Within DFT-PBEsol, ferroelectric LiTaO3 (R3c) is found to have a B0 of 131 GPa. As measured, LiTaO3 (R3c) has a bulk modulus of 126.36 GPa (trigonal, 298 K, adiabatic, Hill average of single-crystal elastic constants).
Within PET-OMat-S (machine-learned potential), Pd4GeSi3 (Pm, monoclinic) is found to have a B0 of 137 GPa.
zinc-blende CdSe was studied in Stillinger-Weber (force field), where its B0 equals 54 GPa. In experiments on CdSe (P63mc), the bulk modulus is 53.2 GPa (ultrasonics).
Within DFT-PBEsol, AlInBN3 (Cm, monoclinic) is found to have a B0 of 162 GPa.
Mo2ZrTiO8 (C222) was studied in PET-OMat-S (machine-learned potential), where its B0 equals 166 GPa.
In3Al2GaN6 (Cm) was studied in PET-OMat-S (machine-learned potential), where its B0 equals 146 GPa.
Li8Se3S (Pm-3m) was studied in DFT-PBE, where its B0 equals 35 GPa.
Within MACE-MPA-0 (machine-learned potential), Al2GaInO6 (R3, rhombohedral) is found to have a B0 of 195 GPa.
NiCo2Fe3 (P4/mmm, tetragonal) was studied in MACE-MPA-0 (machine-learned potential), where its B0 equals 191 GPa.
PbSn3Cs4I12 (Pm, monoclinic) was studied in PET-OMat-S (machine-learned potential), where its B0 equals 9 GPa.
PtPd5La9 (P1, triclinic) was studied in SevenNet-l3i5 (machine-learned potential), where its B0 equals 45 GPa.
NiFeMn2 (P4/mmm, tetragonal) was studied in MACE-MPA-0 (machine-learned potential), where its B0 equals 137 GPa.
Within MACE-MPA-0 (machine-learned potential), CdBaO2 (P4/mmm, tetragonal) is found to have a B0 of 76 GPa.
Within PET-OMat-S (machine-learned potential), Pb4NiRh (I422, tetragonal) is found to have a B0 of 69 GPa.
Within MACE-MPA-0 (machine-learned potential), Zn2SrAsSb (P3m1, trigonal) is found to have a B0 of 48 GPa.
Within MACE-MPA-0+D3(BJ) (machine-learned potential), Sr2BaSi6N2O12 (P-3, trigonal) is found to have a B0 of 71 GPa.